{"compound": "TiSe2", "system": "nanosheet", "method": "r2SCAN meta-GGA", "density of states within about 0.4 eV of the Fermi level [states/eV per atom]": 0.188}
{"compound": "C15 CaPt2", "space_group": "Fd-3m", "system": "Au substituting for Pt, 25% Au", "method": "DFT (PBEsol)", "density of states within about 0.4 eV of the Fermi level [states/eV per atom]": 0.501}
{"compound": "ordered Ta0.5Nb0.5N", "space_group": "P-3m1", "system": "neutral Ta vacancy (V_Ta), 32-atom simulation cell, +1.2% equibiaxial strain parallel to (0001)", "method": "DFT (PBE)", "density of states within about 0.4 eV of the Fermi level [states/eV per atom]": 0.255}
{"compound": "ordered Ge0.125Si0.875", "space_group": "R3", "system": "neutral Ge vacancy (V_Ge), 32 atoms per supercell", "method": "DFT (PBEsol)", "density of states within about 0.4 eV of the Fermi level [states/eV per atom]": 0.191}